Computed values

Ru(0001) with a quarter monolayer of atomic oxygen adsorbed at hcp hollows in a (2×2) arrangement, Br atom (in Br2Si; bonded to Si) of reacted SiBr4 (split into Br2Si (on O and Ru) and 2 × Br (on Ru)), θ = 0.99 nm⁻² by RPBE ΔSCF on r2SCAN+rVV10 geometries (remark: its lab check passed, but had no case like this; other products may be lower) → Br 3d5/2 core-electron binding energy (CEBE) from E_F on a scale anchored to one measured line 68.84 eV
β-Si3N4(0001) with 6.0 NH2 and 6.0 NH per nm², Br atom (in Br3Hf; bonded to Hf; accepting an H bond from N; one of 3 alike) of the adsorbed product of the step N-H* + HfBr4 → N-HfBr3* + HBr, coverage 0.67 per nm² by PBEsol ΔSCF on r2SCAN+rVV10 geometries (remark: its lab check passed, but had no case like this; the product may have lower forms) → Br 3d5/2 core-electron binding energy (CEBE) from the adsorbate-free substrate's vacuum level on a scale anchored to one measured line 72.12 eV
gaseous antimony tribromide (SbBr3), Br atom (bonded to Sb; one of 3 alike), isolated molecule by PBEsol ΔSCF on r2SCAN+rVV10 geometries (remark: its lab check passed, but lacked some of these elements) → Br 3d5/2 XPS binding energy on the vacuum scale with single-line experimental calibration 75.86 eV, Br 3d5/2 core-electron binding energy shift (ΔCEBE) relative to Br bound to H in an isolated HBr molecule -1.50 eV
bare Ir(111) surface, Br atom (bonded to 3 Ir of the surface; one of 2 alike) of reacted Br2 (split into 2 × Br (on Ir)), θ = 0.98 nm⁻² by PBEsol ΔSCF on r2SCAN+rVV10 geometries (remark: other products may be lower) → Br 3d5/2 core-electron binding energy (CEBE) from E_F on a scale anchored to one measured line 69.36 eV